[r²SCAN] Ti3Ni3GeSi2 (P-62m): N_3d(EF) of Ti in states/(eV·Ti atom) = 0.95, N_3d(EF) of Ni in states/(eV·Ni atom) = 0.61, N_4s(EF) of Ge in states/(eV·Ge atom) = 0.019, N_4p(EF) of Ge in states/(eV·Ge atom) = 0.28, N_3p(EF) of Si in states/(eV·Si atom) = 0.097
[r²SCAN] Ga12Co6Sr (R-3m, rhombohedral): N_4d(EF) of Sr in states/(eV·Sr atom) = 0.14, N_3d(EF) of Co in states/(eV·Co atom) = 0.90, N_4s(EF) of Ga in states/(eV·Ga atom) = 0.049, N_4p(EF) of Ga in states/(eV·Ga atom) = 0.23
[r2SCAN+rVV10] La12Co5Ru (C2/m): N_5d(EF) of La in states/(eV·La atom) = 1.03, N_4f(EF) of La in states/(eV·La atom) = 0.087, N_3d(EF) of Co in states/(eV·Co atom) = 0.27, N_4d(EF) of Ru in states/(eV·Ru atom) = 0.24
[r²SCAN] PtRhGe2 (Pmc21, orthorhombic): N_4d(EF) of Rh in states/(eV·Rh atom) = 0.19, N_5d(EF) of Pt in states/(eV·Pt atom) = 0.12, N_4s(EF) of Ge in states/(eV·Ge atom) = 0.025, N_4p(EF) of Ge in states/(eV·Ge atom) = 0.12
[r²SCAN] AgMnZr2 (P4/mmm, tetragonal): N_4d(EF) of Zr in states/(eV·Zr atom) = 0.85, N_3d(EF) of Mn in states/(eV·Mn atom) = 0.27, N_4d(EF) of Ag in states/(eV·Ag atom) = 0.053
[r²SCAN] SnPd8As2 (P-1, triclinic): N_4d(EF) of Pd in states/(eV·Pd atom) = 0.26, N_5s(EF) of Sn in states/(eV·Sn atom) = 0.096, N_5p(EF) of Sn in states/(eV·Sn atom) = 0.37, N_4s(EF) of As in states/(eV·As atom) = 0.046, N_4p(EF) of As in states/(eV·As atom) = 0.35
[r²SCAN] Co8Ge (I4/mmm): N_3d(EF) of Co in states/(eV·Co atom) = 0.60, N_4s(EF) of Ge in states/(eV·Ge atom) = 0.046, N_4p(EF) of Ge in states/(eV·Ge atom) = 0.25
[r²SCAN] SnIr5Mn2B2 (P4/mbm, tetragonal): N_3d(EF) of Mn in states/(eV·Mn atom) = 0.098, N_5d(EF) of Ir in states/(eV·Ir atom) = 0.20, N_5s(EF) of Sn in states/(eV·Sn atom) = 0.006, N_5p(EF) of Sn in states/(eV·Sn atom) = 0.074, N_2p(EF) of B in states/(eV·B atom) = 0.074
[r²SCAN] Ti9C2N4 (P-3c1, trigonal): N_3d(EF) of Ti in states/(eV·Ti atom) = 0.99, N_2p(EF) of C in states/(eV·C atom) = 0.13, N_2p(EF) of N in states/(eV·N atom) = 0.086
[r²SCAN] CuSrGe (I41md, tetragonal): N_4d(EF) of Sr in states/(eV·Sr atom) = 0.29, N_3d(EF) of Cu in states/(eV·Cu atom) = 0.14, N_4s(EF) of Ge in states/(eV·Ge atom) = 0.012, N_4p(EF) of Ge in states/(eV·Ge atom) = 0.74
[r²SCAN] Ba2MgPd4Ge3 (P-4m2): N_5d(EF) of Ba in states/(eV·Ba atom) = 0.62, N_4d(EF) of Pd in states/(eV·Pd atom) = 0.30, N_4s(EF) of Ge in states/(eV·Ge atom) = 0.039, N_4p(EF) of Ge in states/(eV·Ge atom) = 0.85
[r²SCAN] InAuNb4 (Cmmm, orthorhombic): N_4d(EF) of Nb in states/(eV·Nb atom) = 0.66, N_5d(EF) of Au in states/(eV·Au atom) = 0.12, N_5s(EF) of In in states/(eV·In atom) = 0.038, N_5p(EF) of In in states/(eV·In atom) = 0.31
[r²SCAN] Nb2Ga3 (P4/m): N_4d(EF) of Nb in states/(eV·Nb atom) = 0.93, N_4s(EF) of Ga in states/(eV·Ga atom) = 0.024, N_4p(EF) of Ga in states/(eV·Ga atom) = 0.12
[r2SCAN+rVV10] Sc3Te2Se2 (C2/m, monoclinic): N_3d(EF) of Sc in states/(eV·Sc atom) = 0.82, N_5s(EF) of Te in states/(eV·Te atom) = 0.003, N_5p(EF) of Te in states/(eV·Te atom) = 0.063, N_4p(EF) of Se in states/(eV·Se atom) = 0.061
[r²SCAN] TaSc3N4 (Cmmm, orthorhombic): N_3d(EF) of Sc in states/(eV·Sc atom) = 0.25, N_5d(EF) of Ta in states/(eV·Ta atom) = 0.57, N_2p(EF) of N in states/(eV·N atom) = 0.079
[r²SCAN] Sn5Ni2Sc4 (P2/m, monoclinic): N_3d(EF) of Sc in states/(eV·Sc atom) = 0.64, N_3d(EF) of Ni in states/(eV·Ni atom) = 0.39, N_5s(EF) of Sn in states/(eV·Sn atom) = 0.048, N_5p(EF) of Sn in states/(eV·Sn atom) = 0.29